First-principles data

* hydroxylated (101) face of α-cristobalite (SiO2) bearing 4.9 Q³ silanols per nm², etch step (*CH2)SiF2(CH3) + HF(g) + NH3(g) → *CH3 + NH3(g) + SiF3(CH3)(g) (HF breaking the last Si-C back bond, with NH3 as the proton's relay), A_cell = 1.63 nm²: r2SCAN+rVV10 (remark: this method missed its lab check on barriers; a higher saddle may lie on the way; a proton is already shared or passed in the adsorbed state; the saddle covers only a later part of the step) activation barrier (from the adsorbed state) 1.66 eV
* (0001) surface of β-Si3N4 terminated by NH2 (6.0 nm⁻²) and NH (6.0 nm⁻²), etch step (*N)SiF3 + H(g) → *N• + SiHF3(g) (H• breaking the last Si-N back bond, from the Si side; once the site has reacted with 2 HF), A_cell = 1.50 nm²: RPBE//r2SCAN+rVV10 (remark: r2SCAN+rVV10 missed its lab check on barriers; a lower path may exist; any barrier to the etchant's arrival is left out; semilocal DFT tends to lower or remove radicals' barriers; the saddle covers only a later part of the step) activation barrier (from the adsorbed state) 0.41 eV, transition-state energy (relative to the separated reactants) 0.47 eV, overall barrier (largest rise from any state to a later one, desorption included) 0.47 eV
* H-covered Si(001)-2×1, reaction CH3(g) + H* → CH4(g) (abstraction by a radical) at a surface Ge atom next to Si, 2.36 nm² cell: RPBE//r2SCAN+rVV10 (remark: r2SCAN+rVV10 missed its lab check on barriers) activation barrier (from the adsorbed state) -0.10 eV, transition-state energy (relative to the separated reactants) 0.04 eV, reverse barrier (from the adsorbed products) 1.54 eV, overall barrier (largest rise from any state to a later one, desorption included) 0.13 eV
* H-terminated Si(100)-(2×1) (one H per dimer atom), etch step (*Si)2(*SiH)SiF + HF(g) + H2O(g) → (*Si)2SiF2 + *SiH2 + H2O(g) (HF breaking the Si-Si dimer bond, with H2O as the proton's relay; biaxially strained by +2%), A_cell = 1.23 nm²: HSE06-D3(BJ)//r2SCAN+rVV10 (remark: r2SCAN+rVV10 missed its lab check on barriers; a higher saddle may lie on the way; the saddle covers only part of the step) activation barrier (from the adsorbed state) 1.14 eV
* otherwise clean InP(111)A (2×2), reaction AsH2C(CH3)3(g) + CH3* → AsHC(CH3)3* + CH4(g) (exchange with a surface group; the molecule's H atom bonds to the surface group's C atom, and the rest of the molecule stays on the surface) at a surface In atom, neighbouring P site occupied by H, cell area 1.80 nm²: rev-vdW-DF2//r2SCAN+rVV10 (remark: not checked against measurements) activation barrier (from the adsorbed state) 0.90 eV, transition-state energy (relative to the separated reactants) 0.20 eV, reverse barrier (from the adsorbed products) 1.55 eV
* AlN(0001), with OH on three in four of the top Al atoms and H2O on the rest, etch step *Al + *OH + HCl(g) + H2O(g) → *Al-Cl + H2O(g) + H2O(g) (HCl turning OH into H2O, with H2O as the proton's relay), 1.00 nm² cell: RPBE//r2SCAN+rVV10 (remark: not checked against measurements; a higher saddle may lie on the way; a lower path may exist; other bonds change too; the polar slab has an unscreened field; the saddle covers only a later part of the step; the surface is metastable, as it has a lower form) activation barrier (from the start of the path) 0.94 eV, transition-state energy (relative to the separated reactants) 0.42 eV
* bare GaSb(110), etch step *Ga + *SbH2 + HBr(g) → *Ga-Br + SbH3(g) (HBr turning SbH2 into SbH3; once the site has reacted with 2 HBr), 1.58 nm² cell: rev-vdW-DF2//r2SCAN+rVV10 (remark: not checked against measurements; a higher saddle may lie on the way; the barrier may be largely the molecule's release from another site; the saddle covers only a later part of the step) activation barrier (from the adsorbed state) 0.55 eV, transition-state energy (relative to the separated reactants) 0.05 eV
* non-crystalline GeO2, reaction Ge-O + CH3OH → Ge-OCH3 + H-O of one molecule with one Ge-O bond, for one representative 1.74 Å Ge–O bond, attacked Ge coordinated by 4 O, leaving O by 2 Ge, Ge–O–Ge angle 126°: r2SCAN+rVV10 (remark: barely checked against measurements; a learned potential made the glass; other bonds change too; probably about 0.2 eV too low, to judge by coupled cluster on molecules; the highest of 2 saddles; includes the molecule's move from another atom, where it may react more easily) activation barrier (from the molecule's lowest state beside the bond) 1.40 eV
* GaN(10-10) slab whose top Ga atoms each carry one NH2 and whose top N atoms each carry one H, reaction N-H* + SiH3(NiPr2) → N-SiH3* + HNiPr2 (first ligand exchange), A_cell = 0.99 nm²: HSE06-D3(BJ)//r2SCAN+rVV10 (remark: r2SCAN+rVV10 missed its lab check on barriers; a higher saddle may lie on the way) activation barrier (from the adsorbed state) 0.93 eV, transition-state energy (relative to the separated reactants) 0.24 eV, reverse barrier (from the adsorbed products) 0.83 eV, overall barrier (largest rise from any state to a later one, desorption included) 0.93 eV
* bare wurtzite ZnO(10-10), etch step (*Cl)2(*O)2(*OH)Zn → the surface without it + ZnCl2(g) (ZnCl2 leaving; once the site has reacted with 2 HCl), 1.34 nm² cell: rev-vdW-DF2//r2SCAN+rVV10 (remark: not checked against measurements; a higher saddle may lie on the way; the products lie above the transition state; the saddle covers only part of the step; the saddle may be that of another motion) activation barrier 1.05 eV, overall barrier (largest rise from any state to a later one, desorption included) 2.77 eV
* Ge(100)-(2×1), with one H on each dimer atom, etch step (*Ge)2(*GeH)Ge• + CHF3(g) → (*Ge)2(*GeH)GeF + CHF2(g) (the dangling bond taking F from CHF3), 1.28 nm² cell: HSE06-D3(BJ)//r2SCAN+rVV10 (remark: this method missed its lab check on barriers; semilocal DFT tends to lower or remove radicals' barriers) activation barrier (from the adsorbed state) 1.67 eV, transition-state energy (relative to the separated reactants) 1.50 eV, reverse barrier (from the adsorbed products) 0.97 eV, overall barrier (largest rise from any state to a later one, desorption included) 1.67 eV
* hydroxylated Al2O3(0001) of the α phase, with 15.3 bridging OH groups per nm², reaction O-H* + AlMeCl2 → O-AlCl2* + CH4 (first ligand exchange), A_cell = 1.37 nm²: r2SCAN+rVV10 (remark: this method missed its lab check on barriers) activation barrier (from the adsorbed state) 0.78 eV, transition-state energy (relative to the separated reactants) -1.70 eV, reverse barrier (from the adsorbed products) 1.66 eV
* hydroxylated monoclinic ZrO2(001), with 7.5 bridging OH per nm², reaction O-H* + Ta(NtBu)(NEt2)3 → O-Ta(NtBu)(NEt2)2* + HNEt2 (first ligand exchange), 1.07 nm² cell: RPBE//r2SCAN+rVV10 (remark: r2SCAN+rVV10 missed its lab check on barriers; a lower path may exist; crowded by its periodic images) activation barrier (from the adsorbed state) 1.08 eV, transition-state energy (relative to the separated reactants) 2.16 eV, reverse barrier (from the adsorbed products) 0.65 eV
* W(110) surface, no adsorbates or surface termination groups, reaction Me* + H* → CH4 (ligand's removal by adsorbed hydrogen; following CH4 → Me* + H*), in-plane supercell area 1.13 nm²: r2SCAN+rVV10 (remark: not checked against measurements) activation barrier (from an intermediate) 1.80 eV, reverse barrier (from an intermediate) 0.88 eV
* bare Ge(001)-2×1 surface, reaction AsH3(g) → AsH2* + H* (dissociative adsorption; AsH2 goes to the Ge atom and H to the P atom) at the two atoms of one dimer (bare Ge and bare P), in-plane supercell area 2.56 nm²: rev-vdW-DF2//r2SCAN+rVV10 (remark: r2SCAN+rVV10 missed its lab check on barriers; the adsorbed state is at another site) activation barrier (from the adsorbed state) 0.79 eV
* β-ZrF4(100) with one added ZrF4 unit, ligand transfer F* + HBr → Br* + HF, which hands Br to the added Zr atom (originally bonded to 6 F), 1.54 nm² cell: RPBE//r2SCAN+rVV10 (remark: r2SCAN+rVV10 missed its lab check on barriers) activation barrier (from the adsorbed state) 0.42 eV, transition-state energy (relative to the separated reactants) 0.43 eV, reverse barrier (from the adsorbed products) 0.16 eV
* diamond(111), with one H on each top C atom, etch step (*C)3CH + H2O(g) → (*C)2CH(OH) + *CH (H2O breaking the C-C back bond), 0.88 nm² cell: RPBE//r2SCAN+rVV10 (remark: r2SCAN+rVV10 missed its lab check on barriers) activation barrier (from the adsorbed state) 6.62 eV, transition-state energy (relative to the separated reactants) 6.65 eV, reverse barrier 0.65 eV, overall barrier (largest rise from any state to a later one) 6.65 eV
* hydroxylated h-La2O3(0001) with 10.0 OH/nm², reaction O-H* + SiH3(NiPr2) → O-SiH3* + HNiPr2 (first ligand exchange), in-plane supercell area 1.20 nm²: HSE06-D3(BJ)//r2SCAN+rVV10 (remark: r2SCAN+rVV10 missed its lab check on barriers; a higher saddle may lie on the way) activation barrier (from the adsorbed state) 0.26 eV, transition-state energy (relative to the separated reactants) -0.84 eV, reverse barrier (from the adsorbed products) 0.90 eV, overall barrier (largest rise from any state to a later one, desorption included) 0.53 eV
* hydroxylated m-HfO2(-111) (2.3 terminal OH nm⁻², 2.3 bridging OH nm⁻²), reaction O-H* + NiCp2 → O-Ni(C5H5)* + CpH (first ligand exchange), in-plane supercell area 1.31 nm²: rev-vdW-DF2//r2SCAN+rVV10 (remark: r2SCAN+rVV10 missed its lab check on barriers; a higher saddle may lie on the way; a spin crossing wasn't calculated; the saddle may be that of another motion) activation barrier (from an intermediate) 1.06 eV, transition-state energy (relative to the separated reactants) 0.35 eV, reverse barrier (from an intermediate) 1.33 eV, overall barrier (largest rise from any state to a later one, desorption included) 1.06 eV
* Si42C10O64 model of amorphous silicon oxycarbide containing 9 at.% carbon and no hydrogen, reaction Si-O + CH3OH → Si-OCH3 + H-O of one molecule with one Si-O bond, for one 1.67 Å Si–O bond chosen for its low-energy transition state, attacked Si coordinated by 4 O, leaving O by 2 Si, Si–O–Si angle 158°: r2SCAN on r2SCAN+rVV10 geometries (remark: barely checked against measurements; the glass is a bond-switching model; other bonds change too; probably about 0.2 eV too low, to judge by coupled cluster on molecules; includes the molecule's move from another atom, where it may react more easily) activation barrier (from the molecule's lowest state beside the bond) 0.62 eV
* Cu(110) surface, no adsorbates or surface termination groups, reaction H2O → OH* + H* (dissociative adsorption), in-plane supercell area 1.08 nm²: r2SCAN+rVV10 (remark: this method missed its lab check on barriers) activation barrier (from the adsorbed state) 0.74 eV, transition-state energy (relative to the separated reactants) 0.12 eV, reverse barrier 0.98 eV
* non-crystalline HfSiO4, reaction Si-O + HCl → Si-Cl + H-O of one molecule with one Si-O bond, average of 2 typical bonds: PBE0-D3(BJ) on r2SCAN+rVV10 geometries (remark: barely checked against measurements; a learned potential made the glass; probably about 0.2 eV too low, to judge by coupled cluster on molecules; the search is unsure in glasses with a metal; many such bonds gave no path; the molecule may have easier ways to react; at some sites the attacked bond doesn't fully break; at some sites it includes the molecule's move from another atom, where it may react more easily) activation barrier (from the molecule's lowest state beside the bond) 1.30 eV
* amorphous Si2N2O terminated with 1.7 NH2, 3.4 OH and 3.4 NH groups per nm², etch step (*NH)2(*O)Si(OH) + H2O(g) + H2O(g) → (*NH)2Si(OH)2 + *OH + H2O(g) (H2O breaking the Si-O back bond, with a second H2O as the proton's relay), fourfold-coordinated Si, initially 1.62/1.66 Å from its O neighbors and 1.70/1.73 Å from its N neighbors, 1.66 Å bond dissociates, 1.18 nm² simulation cell: rev-vdW-DF2//r2SCAN+rVV10 (remark: r2SCAN+rVV10 missed its lab check on barriers; its edge-sharing tetrahedra may be unusually reactive; one patch of a glass that a learned potential made; one site of one small amorphous model; the surface is metastable, as it has a lower form) activation barrier (from the adsorbed state) 2.23 eV, transition-state energy (relative to the separated reactants) 0.83 eV, reverse barrier (from the adsorbed products) 1.77 eV
* clean (110) surface of GaAs, reaction AsH3(g) → AsH2* + H* (dissociative adsorption; AsH2 goes to the Ga atom and H to the As atom) at two top atoms that face each other across a trough (bare Ga and bare As), in-plane supercell area 1.35 nm²: r2SCAN+rVV10 (remark: this method missed its lab check on barriers) activation barrier (from the adsorbed state) 0.44 eV, transition-state energy (relative to the separated reactants) -0.22 eV, reverse barrier 0.23 eV